Computed values

crystal  symmetry  system  theory  remark  result
monoclinic ZrO₂  -  Coᵢ, under the most favourable growth conditions for the dopant, Δμ_Co = 0 eV relative to the elemental phase  r²SCAN with HSE06 band edges  a lower state may be missing; not checked against measurements  ΔEf(q = +3) with the Fermi energy at the VBM -5.16 eV; ΔEf(q = +2) with the Fermi energy at the VBM -3.80 eV; ΔEf(q = +1) with the Fermi energy at the VBM -0.73 eV; ΔEf(q = 0) with the Fermi energy at the VBM 3.26 eV; ΔEf(q = -1) with the Fermi energy at the VBM 7.68 eV; defect formation energy E^f for a mid-gap Fermi level 1.41 eV
4H-SiC  -  La_Si, site 2a, first shell 4 × C at 1.88 Å on average, in the dopant's best-case growth limit, with La at -1.03 eV and Si at -0.58 eV versus their elemental reference phases  r²SCAN with HSE06 band edges  not converged with the cell's size; not checked against measurements  ΔEf(q = +2) with the Fermi energy at the VBM 5.24 eV; ΔEf(q = +1) with the Fermi energy at the VBM 5.57 eV; ΔEf(q = 0) with the Fermi energy at the VBM 6.32 eV; ΔEf(q = -1) with the Fermi energy at the VBM 7.62 eV; defect formation energy E^f for a mid-gap Fermi level 6.05 eV
ordered Hf₀.₅Zr₀.₅O₂  P2₁, No. 4  La_Hf, chemically ordered alloy, growth conditions giving the lowest formation energy, Δμ(La) = -8.08 eV, Δμ(Hf) = -9.21 eV with respect to elemental La and Hf  r²SCAN with HSE06 band edges  not checked against measurements  ΔEf(q = +1) with the Fermi energy at the VBM 1.90 eV; ΔEf(q = -1) with the Fermi energy at the VBM 3.63 eV; defect formation energy E^f for a mid-gap Fermi level 0.77 eV
hexagonal BN  -  Pdᵢ, under the most favourable growth conditions for the dopant, Δμ_Pd = 0 eV relative to the elemental phase  r²SCAN+rVV10 with HSE06 band edges  a lower state may be missing; not checked against measurements  ΔEf(q = +1) with the Fermi energy at the VBM 1.56 eV; ΔEf(q = 0) with the Fermi energy at the VBM 3.09 eV; ΔEf(q = -1) with the Fermi energy at the VBM 8.36 eV; ΔEf(q = -2) with the Fermi energy at the VBM 13.14 eV; defect formation energy E^f for a mid-gap Fermi level 3.09 eV